Calculated properties

[HSE06-D3(BJ)] OH-terminated α-cristobalite SiO₂(101) with 4.9 single Si-OH groups per nm², band of the antisymmetric Si-C stretch of CH3 bonded to Si (mixed with the rock of CH3 bonded to Si; one mode per cell) at the reacting site after the step O-H* + SiMe3(NMe2) → O-SiMe3* + HNMe2, supercell cross-section 1.6 nm² (remark: not checked against measurements; the product may have lower forms; less sure, as it couples to atoms that were held): IR band intensity per simulation cell (electric field along the surface normal) = 0.0 km/mol